Calculated properties

trigonal NaYPuBr6 (P-31c); r2SCAN+rVV10; separation of the two highest valence bands in the VBM spin channel 0.00 eV
PbCuF5 (C2/c); r²SCAN; separation of the two highest valence bands in the VBM spin channel 1.02 eV
triclinic C11H23FeN2SSi2 (P-1); r2SCAN+rVV10; separation of the two highest valence bands in the VBM spin channel 0.03 eV
orthorhombic KAuNpS3 (Cmcm); r2SCAN+rVV10; separation of the two highest valence bands in the VBM spin channel 0.00 eV
CoCrWO6 (P42nm); r2SCAN+U; separation of the two highest valence bands in the VBM spin channel 0.42 eV
trigonal HgNiOsO6 (P312); r2SCAN+U; separation of the two highest valence bands in the VBM spin channel 0.35 eV
trigonal Cs3RbCo2Br8 (P-3m1); r2SCAN+U+rVV10; separation of the two highest valence bands in the VBM spin channel 0.00 eV
trigonal AgPdAsO6 (P-31c); r²SCAN; separation of the two highest valence bands in the VBM spin channel 0.10 eV
MnAl2Se3S (P1); r²SCAN; separation of the two highest valence bands in the VBM spin channel 0.14 eV
triclinic RbHg2VBr8 (P-1); r2SCAN+rVV10; separation of the two highest valence bands in the VBM spin channel 0.11 eV
triclinic Fr3Pu2Cl8 (P-1); r2SCAN+rVV10; separation of the two highest valence bands in the VBM spin channel 0.39 eV
orthorhombic NaMnScTe3 (Cmcm); r2SCAN+rVV10; separation of the two highest valence bands in the VBM spin channel 0.00 eV
monoclinic Ba3CaNp2O9 (C2/m); r²SCAN; separation of the two highest valence bands in the VBM spin channel 0.58 eV
tetragonal CsK2UF8 (I4/mmm); r2SCAN+U; separation of the two highest valence bands in the VBM spin channel 2.06 eV; splitting between the highest spin-up and highest spin-down valence states 2.09 eV
cubic Rb2NpNbO6 (Fm-3m); r²SCAN; separation of the two highest valence bands in the VBM spin channel 0.66 eV
monoclinic Rb2MoI2Br4 (C2/m); r2SCAN+U+rVV10; separation of the two highest valence bands in the VBM spin channel 0.00 eV
monoclinic HgCr(SeO4)2 (C2/m); r²SCAN; separation of the two highest valence bands in the VBM spin channel 0.95 eV
Tl3Ba2NpS6 (C2/m); r2SCAN+rVV10; separation of the two highest valence bands in the VBM spin channel 0.31 eV
triclinic Ag2CuAuF6 (P-1); r²SCAN; separation of the two highest valence bands in the VBM spin channel 0.17 eV
triclinic BaCuO2(O2) (P-1); r²SCAN; separation of the two highest valence bands in the VBM spin channel 0.12 eV
Ti3NbO8 (Cmc21); r2SCAN+U; separation of the two highest valence bands in the VBM spin channel 2.95 eV
monoclinic Ra2GdAg5S6 (C2/m); r²SCAN; separation of the two highest valence bands in the VBM spin channel 0.27 eV
TlAgFe2Cl8 (R-3); r2SCAN+U+rVV10; separation of the two highest valence bands in the VBM spin channel 0.00 eV
monoclinic Fe2PdO5 (C2/c); r2SCAN+U; separation of the two highest valence bands in the VBM spin channel 0.00 eV